DFT results

orthorhombic FrPbBi [Imm2], (010) surface plane, 14.3 Å thick film
functional: HSE06
nearest-neighbor distance averaged over all atoms: 3.430 Å
slab thickness between the outermost nuclei: 14.07 Å
minimum interatomic distance: 3.018 Å

tetragonal ScRhPtIn [I-4m2], (100) surface plane, 6.4 Å thick film
functional: r2SCAN
nearest-neighbor distance averaged over all atoms: 2.684 Å
slab thickness between the outermost nuclei: 5.000 Å
minimum interatomic distance: 2.544 Å

In2Ga3As2Sb3 [Imm2], (100) surface, 6.5 Å film
functional: r2SCAN
nearest-neighbor distance averaged over all atoms: 2.609 Å
slab thickness between the outermost nuclei: 5.084 Å
minimum interatomic distance: 2.446 Å

rhombohedral ordered Mg0.25Hg0.5Zn0.25S [R3m], (11-20) surface plane, 8.0 Å thick film
functional: HSE06
nearest-neighbor distance averaged over all atoms: 2.385 Å
slab thickness between the outermost nuclei: 6.736 Å
minimum interatomic distance: 2.280 Å

HfPdCuIn [F-43m], (110) surface, 11.3 Å film
functional: r2SCAN
nearest-neighbor distance averaged over all atoms: 2.748 Å
slab thickness between the outermost nuclei: 9.298 Å
minimum interatomic distance: 2.708 Å

Sc4HfN5 [Immm], (010) surface, 4.5 Å film
functional: r2SCAN
nearest-neighbor distance averaged over all atoms: 2.133 Å
slab thickness between the outermost nuclei: 2.249 Å
minimum interatomic distance: 2.038 Å

hexagonal ScTi3In3 [P63/m], (0001) surface plane, 11.7 Å thick film
functional: r2SCAN
nearest-neighbor distance averaged over all atoms: 2.846 Å
slab thickness between the outermost nuclei: 9.760 Å
minimum interatomic distance: 2.769 Å

Co4Ni [C2/m], (100) surface, 3.5 Å film
functional: PBEsol
nearest-neighbor distance averaged over all atoms: 2.340 Å
slab thickness between the outermost nuclei: 2.603 Å
minimum interatomic distance: 2.325 Å

MnPtGe [P-6m2], (11-20) surface, 4.2 Å film
functional: PBEsol
nearest-neighbor distance averaged over all atoms: 2.559 Å
slab thickness between the outermost nuclei: 2.537 Å
minimum interatomic distance: 2.495 Å

trigonal Mo2CoNi2Si4 [P-3m1], (11-20) surface plane, 5.6 Å thick film
functional: r2SCAN
nearest-neighbor distance averaged over all atoms: 2.298 Å
slab thickness between the outermost nuclei: 3.968 Å
minimum interatomic distance: 2.239 Å

tetragonal Ni4Cu3Zn [I4/mmm], (100) surface plane, 9.9 Å thick film
functional: r2SCAN
nearest-neighbor distance averaged over all atoms: 2.399 Å
slab thickness between the outermost nuclei: 8.182 Å
minimum interatomic distance: 2.365 Å

rhombohedral Fe3Ge2 [R-3m], (10-11) surface plane, 16.7 Å thick film
functional: PBEsol
nearest-neighbor distance averaged over all atoms: 2.418 Å
slab thickness between the outermost nuclei: 15.82 Å
minimum interatomic distance: 2.347 Å

tetragonal TiWN [I41md], (110) surface plane, 4.5 Å thick film
functional: r2SCAN
nearest-neighbor distance averaged over all atoms: 1.953 Å
slab thickness between the outermost nuclei: 3.012 Å
minimum interatomic distance: 1.879 Å

rhombohedral PbAt2 [R-3m], isolated sheet, 3L
functional: r²SCAN+rVV10
nearest-neighbor distance averaged over all atoms: 3.312 Å
thickness excluding van der Waals radii: 18.56 Å
average interlayer distance d: 7.309 Å

Sc3FeGa3Sn2 [P-62m], (10-10) surface, 12.0 Å film
functional: r2SCAN
nearest-neighbor distance averaged over all atoms: 2.589 Å
slab thickness between the outermost nuclei: 10.39 Å
minimum interatomic distance: 2.410 Å

PdCo3SiGe3 [Cm], (010) surface, 7.1 Å film
functional: r2SCAN
nearest-neighbor distance averaged over all atoms: 2.287 Å
slab thickness between the outermost nuclei: 6.140 Å
minimum interatomic distance: 2.198 Å

tetragonal Ir3RhIn4 [I4/mmm], (100) surface plane, 11.4 Å thick film
functional: r2SCAN
nearest-neighbor distance averaged over all atoms: 2.728 Å
slab thickness between the outermost nuclei: 9.595 Å
minimum interatomic distance: 2.648 Å

trigonal PtNiAl3 [P3m1], (11-20) surface plane, 6.2 Å thick film
functional: r2SCAN
nearest-neighbor distance averaged over all atoms: 2.446 Å
slab thickness between the outermost nuclei: 4.192 Å
minimum interatomic distance: 2.375 Å

hexagonal MgCu3Zn2 [P63/mmc], (10-10) surface plane, 10.8 Å thick film
functional: r2SCAN
nearest-neighbor distance averaged over all atoms: 2.478 Å
slab thickness between the outermost nuclei: 9.407 Å
minimum interatomic distance: 2.396 Å

monoclinic InSbTe4 [C2/m], (010) surface plane, 4.3 Å thick film
functional: PBEsol
nearest-neighbor distance averaged over all atoms: 2.757 Å
slab thickness between the outermost nuclei: 3.052 Å
minimum interatomic distance: 2.739 Å

orthorhombic BeZn2SSe2 [Imm2], (100) surface plane, 7.6 Å thick film
functional: HSE06
nearest-neighbor distance averaged over all atoms: 2.245 Å
slab thickness between the outermost nuclei: 6.114 Å
minimum interatomic distance: 2.035 Å

orthorhombic KLiO [Cmce], (010) surface plane, 9.5 Å thick film
functional: HSE06
nearest-neighbor distance averaged over all atoms: 2.045 Å
slab thickness between the outermost nuclei: 8.048 Å
minimum interatomic distance: 1.699 Å

K2N2Cl, (010)-oriented slab, slab thickness of about 8 Å, indexed in the ordered cell, K atoms nearest the surface replaced with Cs
functional: PBEsol
nearest-neighbor distance averaged over all atoms: 2.179 Å
thickness excluding van der Waals radii: 6.728 Å
shortest interatomic distance between a substituted site and the remainder of the film: 2.821 Å

monoclinic ZrGeO4 [P21/c], (010) surface plane, 4.7 Å thick film
functional: r2SCAN
nearest-neighbor distance averaged over all atoms: 1.857 Å
slab thickness between the outermost nuclei: 4.271 Å
minimum interatomic distance: 1.802 Å